Simulation summary

With LDA, we obtain for rhombohedral Cd2Mg2KP3 (space group R-3m, #166) an E_f of -0.5 eV atom⁻¹.
Calculations on orthorhombic Zr2ScN (space group Cmmm, #65) with HSE06 yield a calculated VBM–CBM gap of 0.0 eV.
With HSE06, we obtain for MgHg3SSe2Te (space group Cm) (-2.4% biaxial strain in the (100) plane) a calculated smallest direct gap of 0.871 eV, a strain energy of 9.318 meV per atom and a ⟨σ∥⟩ (tension positive) of -2.100 GPa.
With LDA, we obtain for monoclinic CoAuAg2O4 (space group Pm, #6) a largest single-site spin moment (m_max) of 1.432 μB.
With PET-OMat-S (machine-learned potential), we obtain for hexagonal Rh2Ta (space group P63/mmc, #194) an E_f of -0.5 eV atom⁻¹.
Calculations on orthorhombic Ti4N3 (space group Cmmm, #65) with r2SCAN yield an average volume per atom of 11 Å³/atom.
Calculations on monoclinic Hg2Cu4SiGeS8 (space group Pm, #6) ([100] axis strained uniaxially by +1%) with PBEsol yield a strain energy of 0.729 meV per atom and a σ (uniaxial, tension positive) of 1.224 GPa.
Calculations on Sr6SeSTe4 (space group C2/m) with rMS-RPBEl (remark: doubtful: it includes the strain energy of another functional's geometry) yield an E_f of -1.9 eV atom⁻¹.
Calculations on orthorhombic Au4ScHfMg2Sr2 (space group C222, #21) with optPBE-vdW yield an E_f of -0.6 eV atom⁻¹.
With PBEsol, we obtain for rhombohedral Y2CaGeO6 (space group R-3, #148) an average volume per atom of 12 Å³/atom.
Calculations on hexagonal ScHf2N (space group P63/mmc, #194) ([11-20] axis strained uniaxially by +2.4%) with r2SCAN+SOC yield a calculated VBM–CBM gap of 0.0 eV.
Calculations on cubic Co3ScB (space group Pm-3m, #221) with LDA yield an average DOS within approximately ±0.2 eV of the Fermi level of 0.728 states/eV per atom, a spin polarization near EF of -17.83 % and a largest single-site spin moment (m_max) of 0.302 μB.